Simulation summary

| Crystal | Symmetry | System | Functional | Remark | Result |
|---|---|---|---|---|---|
| TaN | P-6m2 | Ir migration by the vacancy mechanism, on N's site, paired with a vacancy of N, rich limits set by the pure elements or spontaneous vacancies, ignoring other compounds | r²SCAN | this method missed its lab check; diffusion in real samples may be far faster | E_a for diffusion, equilibrium c_v, Ta-rich 5.23 eV; E_a for diffusion, equilibrium c_v, N-rich 7.89 eV |
| cubic HfC | Fm-3m, No. 225 | rhodium diffusing by the vacancy mechanism, at a Hf lattice site with a paired Hf vacancy, rich limits bounded by the pure elements or by spontaneously forming vacancies, no competing compounds included | r²SCAN | this method missed its lab check; a lower path may be missing; diffusion in real samples may be far faster | E_a for diffusion, equilibrium c_v, Hf-rich 11.71 eV; E_a for diffusion, equilibrium c_v, C-rich 10.27 eV |
| tetragonal Ru2Al3 | I4/mmm, No. 139 | silver diffusing by the vacancy mechanism, at an Al lattice site with a paired Al vacancy, rich limits bounded by the pure elements or by spontaneously forming vacancies, no competing compounds included | r²SCAN | this method missed its lab check; an upper bound; diffusion in real samples may be far faster | E_a for diffusion, equilibrium c_v, Ru-rich 2.90 eV; E_a for diffusion, equilibrium c_v, Al-rich 4.18 eV |
| orthorhombic TiSi2 | Cmcm, No. 63 | silver diffusing by the vacancy mechanism, Ti-site substitution plus Ti vacancy, a < c < b cell convention, element-rich limits at the elemental phases or spontaneous vacancy onset, ignoring other compounds | optB86b-vdW on r2SCAN geometries | the same calculation in r2SCAN missed its lab check; an upper bound; diffusion in real samples may be far faster | E_a for diffusion, equilibrium c_v, Ti-rich 6.63 eV; E_a for diffusion, equilibrium c_v, Si-rich 4.94 eV |